Computed values

r²SCAN run on TiV2Tc2Ru in Cmmm finished: heat of formation = -0.5 eV per atom
r2SCAN+rVV10 run on AgAl3 intermetallic in P6_3/mmc, (11-20)-oriented surface finished: specific surface energy = 0.7 J/m^2
r²SCAN run on Ta3Re4Al in I4/mmm, (116) surface finished: E_vac − E_F = 4.5 eV
r²SCAN run on TbPdIn in P-62m finished: bulk elastic modulus = 95 GPa
r2SCAN+U run on γ-copper(II) pyrovanadate finished: heat of formation = -1.8 eV per atom
PBEsol run on BeHfN2 in P3m1 finished: bulk elastic modulus = 210 GPa
r²SCAN run on cadmium aluminum boride (CdAl8B14) in P-6m2 finished: magnetization M = 0.0 Bohr magnetons per atom
r2SCAN+rVV10 run on cesium sodium cadmium telluride (Cs3NaCd4Te6) in C2 finished: calculated density = 5.27 g/cm3, energy of cohesion = 2.60 eV per atom
r²SCAN run on LaTiN2 in P4/nmm, (101) surface finished: E_vac − E_F = 2.6 eV
HSE06 run on Sr3Ge7Si5O27 in P1 finished: volume per atom = 12 Å³ per atom
r²SCAN run on W7CuC8 in Fm-3m, no spin finished: heat of formation = 0.4 eV per atom
HSE06 run on YPtAsO6 in P-31c finished: theoretical smallest direct band-gap energy E_g,dir = 4.33 eV
r2SCAN+D4 run on W12Po2Se11S11 in P3 finished: heat of formation = -0.7 eV per atom
r2SCAN+rVV10 run on barium actinium oxide (BaAc2O4) in R-3m finished: bulk elastic modulus = 98 GPa
HSE06 run on SiC in Aem2 finished: theoretical smallest direct band-gap energy E_g,dir = 3.15 eV, calculated density = 3.20 g/cm3, E_hull (compound itself excluded from the hull) = 42 meV per atom; vs lab value: SiC (cubic, F-43m): smallest direct gap = 6.0 eV (300 K); SiC (α (6H), P63mc): density = 3.2 g/cm³
r²SCAN run on Hf3ZrC3N in P6_3mc finished: bulk elastic modulus = 246 GPa